Computed values

UGe3 (Pm-3m) by DFT (r2SCAN) → length of lattice vector a 4.182 Å, mass density 10.35 g/cm³, mean NN distance 2.957 Å, minimum interatomic distance 2.957 Å; vs measured: a = 4.206 Å (Cu3Au type (L1_2), X-ray diffraction), density = 10.245 g/cm³ (Cu3Au type, X-ray)
K6CuSi2O8 (P-1, triclinic), point defect P_{O} (site 4 of 4), 1 out of 16 by vdW-DF-C09 (remark: doubtful: the moment doesn't fit the electron count, so bands are partly filled on this k-mesh) → theoretical width of the largest electronic gap close to EF 1.717 eV, theoretical occupied-unoccupied gap 0.000 eV
CdS (P1, triclinic), point defect V_{S}× (site 2 of 6), 36-atom cell, Cd-rich growth conditions by TM (remark: doubtful: it includes the strain energy of another functional's geometry) → defect formation energy 1.16 eV
In4Ga2ScAlO12 (P1, triclinic) by mBJ → directionally averaged hole effective mass (harmonic mean) 2.041 mₑ
PtCu5Ni (P1) by DFT-PBEsol → ΔEf -0.06 eV atom⁻¹
WMoSi4C6 (P3m1, trigonal) by DFT-PBEsol → DOS near EF (about ±0.4 eV) 0.321 states/eV per atom
NbW3Se7Te (P3m1, trigonal), point defect I_{Se} (site 4 of 7), 1 out of 21 by r2SCAN+D3(BJ) → substitution energy 0.23 eV
RuCo2Ni2 (100) surface (C2/m, monoclinic), 7.2 Å thick by HISS → magnetic moment per atom 1.58 μB per atom
Br2ICl (C2/m, monoclinic) by rev-vdW-DF2 → bulk modulus K 12 GPa
WNbS4 (P-6m2), neutral Nb vacancy, 24-atom cell, from the pure elements by r2SCAN+rVV10 (remark: doubtful: it includes the strain energy of another functional's geometry) → defect formation energy 5.94 eV
β-CuB4O7, point defect Si_{B} (site 2 of 2), 1 out of 16 by SOGGA → theoretical width of the largest electronic gap close to EF 3.876 eV, theoretical occupied-unoccupied gap 0.000 eV
Sr3Ru4Sn4 (I-42m, tetragonal), point defect V_{Ru}×, supercell size: 33 atoms, reference: pure elements by DFT (r2SCAN) → defect formation energy 0.81 eV